Calculated properties

compound, space group, system, functional, remark, result
RhTe, P63/mmc, "(10-11) top surface, current along [-12-10], single crystal with fully diffuse surfaces", r2SCAN + a Boltzmann size-effect model, not checked against measurements; its bulk resistivity comes from a calculation that missed its lab check, resistivity at 295 K for a film thickness of 5 nm 41.3 uOhm cm; resistivity at 295 K for a film thickness of 10 nm 34.3 uOhm cm; resistivity at 295 K for a film thickness of 20 nm 31.0 uOhm cm
Mo, -, "(111) surface orientation, [10-1] transport direction, no grain boundaries, purely diffuse surface scattering", r2SCAN + a Boltzmann size-effect model, -, resistivity at 295 K for a film thickness of 5 nm 11.6 uOhm cm; resistivity at 295 K for a film thickness of 10 nm 8.44 uOhm cm; resistivity at 295 K for a film thickness of 20 nm 6.82 uOhm cm
Ru2B3, P63/mmc, "(10-11) top surface, current along [-12-10], single crystal with fully diffuse surfaces", r2SCAN + a Boltzmann size-effect model, not checked against measurements; its bulk resistivity comes from a calculation that missed its lab check, resistivity at 295 K for a film thickness of 5 nm 12.5 uOhm cm; resistivity at 295 K for a film thickness of 10 nm 8.87 uOhm cm; resistivity at 295 K for a film thickness of 20 nm 6.81 uOhm cm
C40 TaSi2, "P6222, no. 180", "(0001)-oriented single crystal, current in the (0001) plane at 90° to [11-20], completely diffuse boundary scattering at the surfaces", r2SCAN + a Boltzmann size-effect model, not checked against measurements; its bulk resistivity comes from a calculation that missed its lab check, resistivity at 295 K for a film thickness of 5 nm 49.8 uOhm cm; resistivity at 295 K for a film thickness of 10 nm 43.7 uOhm cm; resistivity at 295 K for a film thickness of 20 nm 40.5 uOhm cm
orthorhombic YNi4Si, "Cmmm, no. 65", "averaged over crystal orientations, single-crystalline, specularity p = 0, a axis shorter than b", r2SCAN + spin-orbit coupling + a Boltzmann size-effect model, not checked against measurements; its bulk resistivity comes from a calculation that missed its lab check, resistivity at 295 K for a film thickness of 5 nm 27.2 uOhm cm; resistivity at 295 K for a film thickness of 10 nm 21.4 uOhm cm; resistivity at 295 K for a film thickness of 20 nm 18.3 uOhm cm; resistivity at 295 K for a film thickness of 50 nm 16.5 uOhm cm
hexagonal LiPd, "P-6m2, no. 187", "(0001) surface orientation, [11-20] transport direction, no grain boundaries, purely diffuse surface scattering", r2SCAN + a Boltzmann size-effect model, not checked against measurements; its bulk resistivity comes from a calculation that missed its lab check, resistivity at 295 K for a film thickness of 5 nm 4.35 uOhm cm; resistivity at 295 K for a film thickness of 10 nm 3.39 uOhm cm; resistivity at 295 K for a film thickness of 20 nm 2.87 uOhm cm
L12 ScRh3, -, "(001)-oriented single crystal, current in the (001) plane at 90° to [100], completely diffuse boundary scattering at the surfaces", r2SCAN + a Boltzmann size-effect model, not checked against measurements; its bulk resistivity comes from a calculation that missed its lab check, resistivity at 295 K for a film thickness of 5 nm 22.9 uOhm cm; resistivity at 295 K for a film thickness of 10 nm 18.5 uOhm cm; resistivity at 295 K for a film thickness of 20 nm 16.2 uOhm cm
orthorhombic CaAg, "Cmcm, no. 63", "(110) surface orientation, [001] transport direction, no grain boundaries, purely diffuse surface scattering", r2SCAN + a Boltzmann size-effect model, not checked against measurements; its bulk resistivity comes from a calculation that missed its lab check, resistivity at 295 K for a film thickness of 5 nm 13.2 uOhm cm; resistivity at 295 K for a film thickness of 10 nm 10.5 uOhm cm; resistivity at 295 K for a film thickness of 20 nm 9.05 uOhm cm
NiAs-type NiBi, P63/mmc, "averaged over orientations, single crystal with fully diffuse surfaces", PBEsol + a Boltzmann size-effect model, not checked against measurements; its bulk resistivity comes from a calculation that missed its lab check, resistivity at 295 K for a film thickness of 5 nm 18.4 uOhm cm; resistivity at 295 K for a film thickness of 10 nm 14.1 uOhm cm; resistivity at 295 K for a film thickness of 20 nm 11.8 uOhm cm; resistivity at 295 K for a film thickness of 50 nm 10.4 uOhm cm
RhBe, Pm-3m, "averaged over orientations, single crystal with fully diffuse surfaces", PBEsol + a Boltzmann size-effect model, not checked against measurements; its bulk resistivity comes from a calculation that missed its lab check, resistivity at 295 K for a film thickness of 5 nm 11.0 uOhm cm; resistivity at 295 K for a film thickness of 10 nm 8.52 uOhm cm; resistivity at 295 K for a film thickness of 20 nm 7.18 uOhm cm; resistivity at 295 K for a film thickness of 50 nm 6.40 uOhm cm
cubic Li2MgIn, "Fm-3m, no. 225", "(111) surface orientation, [10-1] transport direction, no grain boundaries, purely diffuse surface scattering", r2SCAN + a Boltzmann size-effect model, not checked against measurements; its bulk resistivity comes from a calculation that missed its lab check, resistivity at 295 K for a film thickness of 5 nm 21.8 uOhm cm; resistivity at 295 K for a film thickness of 10 nm 15.4 uOhm cm; resistivity at 295 K for a film thickness of 20 nm 11.9 uOhm cm
rhombohedral Mg2Ni3Si, "R-3m, no. 166", "(10-11)-oriented single crystal, current in the (10-11) plane at 90° to [01-1-1], completely diffuse boundary scattering at the surfaces", r2SCAN + a Boltzmann size-effect model, not checked against measurements; its bulk resistivity comes from a calculation that missed its lab check, resistivity at 295 K for a film thickness of 5 nm 31.0 uOhm cm; resistivity at 295 K for a film thickness of 10 nm 25.6 uOhm cm; resistivity at 295 K for a film thickness of 20 nm 22.5 uOhm cm
tetragonal LuNi2Ge2, "I4/mmm, no. 139", "(001) surface orientation, [100] transport direction, no grain boundaries, purely diffuse surface scattering", r2SCAN + a Boltzmann size-effect model, not checked against measurements; its bulk resistivity comes from a calculation that missed its lab check, resistivity at 295 K for a film thickness of 5 nm 44.9 uOhm cm; resistivity at 295 K for a film thickness of 10 nm 38.1 uOhm cm; resistivity at 295 K for a film thickness of 20 nm 34.2 uOhm cm
hexagonal LuPdAl, "P-62m, no. 189", "(0001)-oriented single crystal, current in the (0001) plane at 90° to [11-20], completely diffuse boundary scattering at the surfaces", PBEsol + a Boltzmann size-effect model, not checked against measurements; its bulk resistivity comes from a calculation that missed its lab check; the lattice has imaginary phonons at 295 K in one or more functionals, resistivity at 295 K for a film thickness of 5 nm 50.5 uOhm cm; resistivity at 295 K for a film thickness of 10 nm 45.1 uOhm cm; resistivity at 295 K for a film thickness of 20 nm 41.9 uOhm cm
fluorite-type PtAl2, Fm-3m, "averaged over orientations, single crystal with fully diffuse surfaces", PBEsol + a Boltzmann size-effect model, not checked against measurements; its bulk resistivity comes from a calculation that missed its lab check, resistivity at 295 K for a film thickness of 5 nm 14.3 uOhm cm; resistivity at 295 K for a film thickness of 10 nm 10.6 uOhm cm; resistivity at 295 K for a film thickness of 20 nm 8.55 uOhm cm; resistivity at 295 K for a film thickness of 50 nm 7.32 uOhm cm
B2 MgAu, "Pm-3m, no. 221", "(001)-oriented single crystal, current in the (001) plane at 90° to [100], completely diffuse boundary scattering at the surfaces", r2SCAN + a Boltzmann size-effect model, not checked against measurements; its bulk resistivity comes from a calculation that missed its lab check, resistivity at 295 K for a film thickness of 5 nm 13.5 uOhm cm; resistivity at 295 K for a film thickness of 10 nm 9.78 uOhm cm; resistivity at 295 K for a film thickness of 20 nm 7.76 uOhm cm
orthorhombic NbRh, "Pmma, no. 51", "no grain boundaries, completely diffuse surface scattering, orientation average", PBEsol + a Boltzmann size-effect model, not checked against measurements; its bulk resistivity comes from a calculation that missed its lab check; the lattice has imaginary phonons at 295 K in one or more functionals, resistivity at 295 K for a film thickness of 5 nm 44.4 uOhm cm; resistivity at 295 K for a film thickness of 10 nm 39.6 uOhm cm; resistivity at 295 K for a film thickness of 20 nm 37.4 uOhm cm; resistivity at 295 K for a film thickness of 50 nm 36.1 uOhm cm
trigonal Cu2Al3, "P-3m1, no. 164", "(10-11)-oriented single crystal, current in the (10-11) plane at 90° to [-12-10], completely diffuse boundary scattering at the surfaces", r2SCAN + a Boltzmann size-effect model, not checked against measurements; its bulk resistivity comes from a calculation that missed its lab check, resistivity at 295 K for a film thickness of 5 nm 23.4 uOhm cm; resistivity at 295 K for a film thickness of 10 nm 15.4 uOhm cm; resistivity at 295 K for a film thickness of 20 nm 11.1 uOhm cm
hexagonal PtPb, "P63/mmc, no. 194", "(10-11) surface orientation, [-12-10] transport direction, no grain boundaries, purely diffuse surface scattering", r2SCAN + a Boltzmann size-effect model, not checked against measurements; its bulk resistivity comes from a calculation that missed its lab check, resistivity at 295 K for a film thickness of 5 nm 22.4 uOhm cm; resistivity at 295 K for a film thickness of 10 nm 18.0 uOhm cm; resistivity at 295 K for a film thickness of 20 nm 15.8 uOhm cm
β-NiAl, -, "no grain boundaries, completely diffuse surface scattering, orientation average", PBEsol + a Boltzmann size-effect model, not checked against measurements; its bulk resistivity comes from a calculation that missed its lab check, resistivity at 295 K for a film thickness of 5 nm 12.9 uOhm cm; resistivity at 295 K for a film thickness of 10 nm 9.43 uOhm cm; resistivity at 295 K for a film thickness of 20 nm 7.48 uOhm cm; resistivity at 295 K for a film thickness of 50 nm 6.18 uOhm cm
NbRh3, Pm-3m, "(001) top surface, current along [100], single crystal with fully diffuse surfaces", r2SCAN + a Boltzmann size-effect model, not checked against measurements; its bulk resistivity comes from a calculation that missed its lab check, resistivity at 295 K for a film thickness of 5 nm 17.7 uOhm cm; resistivity at 295 K for a film thickness of 10 nm 13.2 uOhm cm; resistivity at 295 K for a film thickness of 20 nm 10.8 uOhm cm
Heusler LiAg2In, -, "no grain boundaries, completely diffuse surface scattering, orientation average", PBEsol + a Boltzmann size-effect model, not checked against measurements; its bulk resistivity comes from a calculation that missed its lab check, resistivity at 295 K for a film thickness of 5 nm 15.4 uOhm cm; resistivity at 295 K for a film thickness of 10 nm 11.3 uOhm cm; resistivity at 295 K for a film thickness of 20 nm 9.04 uOhm cm; resistivity at 295 K for a film thickness of 50 nm 7.67 uOhm cm
orthorhombic MoPt2, "Immm, no. 71", "(111) surface orientation, [1-10] transport direction, no grain boundaries, purely diffuse surface scattering", PBEsol + a Boltzmann size-effect model, not checked against measurements; its bulk resistivity comes from a calculation that missed its lab check; the lattice has imaginary phonons at 295 K in one or more functionals, resistivity at 295 K for a film thickness of 5 nm 24.6 uOhm cm; resistivity at 295 K for a film thickness of 10 nm 19.7 uOhm cm; resistivity at 295 K for a film thickness of 20 nm 17.1 uOhm cm
cubic LiRhIn2, "Fm-3m, no. 225", "(111) surface orientation, [10-1] transport direction, no grain boundaries, purely diffuse surface scattering", r2SCAN + a Boltzmann size-effect model, not checked against measurements; its bulk resistivity comes from a calculation that missed its lab check, resistivity at 295 K for a film thickness of 5 nm 18.5 uOhm cm; resistivity at 295 K for a film thickness of 10 nm 13.4 uOhm cm; resistivity at 295 K for a film thickness of 20 nm 10.8 uOhm cm